r²SCAN+rVV10 predicts that initially adsorbate-free monoclinic HfO$_2$($\bar{1}$11) after uptake of 0.8 HCl per nm² (1.31 nm² cell) has a number of back bonds broken in the simulation cell of 0.0.
r²SCAN+rVV10 gives Cl/Si(100), coverage 1.7 Cl nm⁻², adsorbed on the clean p(2×2) buckled-dimer reconstruction (1.18 nm² cell) a number of back bonds broken in the simulation cell of 0.0.